Computed values

- clean Cr<sub>2</sub>O<sub>3</sub>(01-12), top Cr atom (originally bonded to 5 O) carrying 1 SCH3 (the surface has 1 H on its O atoms), 1.32 nm² cell: r2SCAN+rVV10 Bader charge of the Cr atom 1.76 e, total Bader charge of the ligands -0.50 e, outward displacement of the Cr atom 0.17 Å, length of the Cr atom's shortest bond to the surface 1.91 Å, number of the Cr atom's remaining bonds to the surface 5